rVV10 run on C5H5FAtN (space group P21/m) finished: theoretical minimum direct band gap = 1.666 eV
r²SCAN run on Pb4SbAsBr2 (space group I-4m2), under biaxial strain of +4.5% in the (001) plane, other dimensions fixed (remark: doubtful: the gap is so narrow that the bands may be crossed or inverted) finished: theoretical minimum direct band gap = 0.350 eV
DD-r2SCANH run on NbOI2 (space group C2/m), at the lattice parameters of NbOBr2 finished: theoretical minimum direct band gap = 1.553 eV
HSE06+D3(BJ) run on C46H54Si2 (space group P-1), at p = 2 GPa finished: theoretical minimum direct band gap = 1.845 eV, harmonic average of the effective mass of holes over crystal directions = 1.906 m₀